Computed values

Formula	System	Functional	Remark	Result
Cu(110) (clean surface)	reaction Hf(NMe2)4 → Hf(NMe2)3* + NMe2* (Hf(NMe2)4 = tetrakis(dimethylamido)hafnium) at a full inhibitor layer of aniline (bound by aniline → C6H6N* + ½ H2; 3.7 per nm²), 1.08 nm² surface unit cell	rev-vdW-DF2//r2SCAN+rVV10	not checked against measurements; an unconfirmed saddle	TS energy relative to separated reactants 1.90 eV; barrier height measured from the adsorbed state 2.56 eV
W(110) (clean surface)	reaction [C8H17S]* + HfCl4 → Cl* + [C8H17S]HfCl3* at a full inhibitor layer of 1-octanethiol (bound by OctSH → C8H17S* + ½ H2; 6.1 per nm²), less one molecule per cell,, 1.48 nm² surface unit cell	optB88-vdW//r2SCAN+rVV10	not checked against measurements; the top may be a constrained point on the way into the layer	TS energy relative to separated reactants 0.89 eV